Computed values

TiSi<sub>2</sub> (Cmcm, No. 63), S bound to the Ti vacancy, S next to 8 Si
functional: r2SCAN
remark: not checked against measurements
binding energy E<sub>b</sub> between the vacancy and the S interstitial (zero-point vibrations omitted, positive if binding is favourable): 3.07 eV
ZPE-corrected binding energy of interstitial sulfur to the vacancy (positive for attraction): 3.09 eV

ZrN (Fm-3m, No. 225), S bound to the N vacancy, S next to 6 Zr
functional: r2SCAN
remark: not checked against measurements; the lowest interstitial has a host atom off its site, which may take a high barrier to reach; in the undisturbed crystal it would dissolve less, bind to vacancies much more strongly and perhaps move faster; the small cell strains the interstitial, raising its energy
binding energy E<sub>b</sub> between the vacancy and the S interstitial (zero-point vibrations omitted, positive if binding is favourable): 5.85 eV
ZPE-corrected binding energy of interstitial sulfur to the vacancy (positive for attraction): 5.85 eV

MoSi<sub>2</sub> (I4/mmm, No. 139), S bound to the Mo vacancy, S next to 5 Si
functional: r2SCAN
remark: not checked against measurements
binding energy E<sub>b</sub> between the vacancy and the S interstitial (zero-point vibrations omitted, positive if binding is favourable): 4.77 eV
ZPE-corrected binding energy of interstitial sulfur to the vacancy (positive for attraction): 4.79 eV

Ni<sub>2</sub>Si (Pnma, No. 62), S bound to the Si vacancy, S next to 9 Ni
functional: RPBE on rescaled r2SCAN geometries
remark: not checked against measurements; the small cell strains the interstitial, raising its energy
binding energy E<sub>b</sub> between the vacancy and the S interstitial (zero-point vibrations omitted, positive if binding is favourable): 3.94 eV
trapping energy of interstitial sulfur at the vacancy (positive if trapping is favourable, including r2SCAN zero-point energy): 3.95 eV

Ti5Si3 (P63/mcm), S trapped at a vacancy of Ti, the lowest of the inequivalent Ti sites, S next to 5 Ti
functional: r2SCAN
remark: not checked against measurements; includes the vacancy's move to another kind of site; a site further from the vacancy may bind it more
binding energy E<sub>b</sub> between the vacancy and the S interstitial (zero-point vibrations omitted, positive if binding is favourable): -0.51 eV
ZPE-corrected binding energy of interstitial sulfur to the vacancy (positive for attraction): -0.51 eV